[DFT-PBEsol] trigonal InAl5N6 [P3m1]: calculated lowest direct bandgap = 1.433 eV
[DFT-PBEsol] Pd2Si [P-62m], +0.75% uniaxial strain along [11-20]: DOS within ~0.2 eV of EF = 0.204 states/eV per atom, energy difference ΔE with respect to the unstrained lattice = 0.266 meV per atom, tension-positive uniaxial stress = 0.802 GPa
[MS-PBEl] CuPTe3 [P42/mnm]: DOS within ~0.4 eV of EF = 0.486 states/eV per atom
[DFT-r2SCAN] hexagonal Sc3C2Ge [P63/mmc], -1.5% equibiaxial strain in (11-20): cell volume per atom = 15 Å^3/atom
[DFT-PBEsol] monoclinic TaNb3As2P2 [Cm], +1.5% equibiaxial strain in (001): cell volume per atom = 17 Å^3/atom
[DFT-r2SCAN] trigonal ULa2O6 [P-3m1]: calculated lowest direct bandgap = 2.382 eV
[DFT-PBEsol] Zr2PtSi2 [Immm]: cell volume per atom = 17 Å^3/atom
[DFT-PBEsol] trigonal ScTiHfN [P-3m1]: lowest optical phonon frequency at Γ (imaginary shown as negative) = 25.90 cm-1
[WC] In5AlP2As4 [P4mm], -1% uniaxial strain along [110]: DOS within ~0.4 eV of EF = 0.449 states/eV per atom
[MACE-MPA-0 (machine-learned potential)] rhombohedral ZnSnS3 [R-3]: lowest optical phonon frequency at Γ (imaginary shown as negative) = 68.42 cm-1
[HSE12s] tetragonal Mg3BN3 [P4/mmm], -2% equibiaxial strain in (001): calculated electronic band gap = 1.6 eV
[DFT-r2SCAN] tetragonal CoInAlSe4 [I-4]: maximum local spin moment = 2.423 μ_B